Calculated properties

[r2SCAN+rVV10] one O2 molecule on free-standing 1L h-BN with a triangular nonavacancy of six B and three N, its 9 pore-edge atoms each bearing one H (remark: r2SCAN+rVV10 missed its lab check on the few such cases measured): physisorption energy E_phys (negative if exothermic) = -0.147 eV
[r2SCAN+rVV10] clean GaAs(111)B-(2×2) surface, reaction Sb2(g) → Sb2* (adsorption of a growth species), 1.66 nm² surface cell (remark: not checked against measurements; a bond of the slab itself opens): reaction energy for adsorption (negative if exothermic) = -1.64 eV
[rev-vdW-DF2 on r2SCAN+rVV10 geometries] one Ne atom on free-standing monolayer 1H-MoS2 with a vacancy of one Mo and all its six S neighbours (remark: r2SCAN+rVV10 missed its lab check on the few such cases measured): physisorption energy E_phys (negative if exothermic) = -0.051 eV
[RPBE on rescaled rev-vdW-DF2 geometries] S adatom on the ferromagnetic Ni(100) surface, 1.8 S/nm², most stable site (remark: the same calculation in rev-vdW-DF2 missed its lab check on pure metals): S adsorption energy E_ads referenced to gas-phase H2S minus H2 (negative values are exothermic) = -2.24 eV
[rev-vdW-DF2] Cl adsorbed on Co/Si-terminated CoSi2(110), 1.2 Cl/nm², most stable site (remark: this method missed its lab check on pure metals): adsorption energy of Cl referenced to gaseous HCl minus ½ H2, negative if exothermic = -1.10 eV
[RPBE//r2SCAN+rVV10] bare InSb(110), reaction InCH3(g) → InCH3* (adsorption of a growth species), 1.80 nm² surface cell (remark: not checked against measurements): reaction energy for adsorption (negative if exothermic) = -0.93 eV
[r2SCAN+rVV10 on rescaled rev-vdW-DF2 geometries] atomic chlorine on Cu(100), 1.7 Cl/nm², most stable site (remark: the same calculation in rev-vdW-DF2 missed its lab check on pure metals): adsorption energy of Cl referenced to gaseous HCl minus ½ H2, negative if exothermic = -1.51 eV
[r2SCAN+rVV10 in VASP] BH3 adsorbed on bare cubic TaN(100), distorted, coverage 0.65 per nm², intact (remark: this method missed its lab check; may be in another magnetic state; the thin slab distorts; the surface is metastable, as it has a lower form): E_ads (vs. ½ B2H6) = -1.75 eV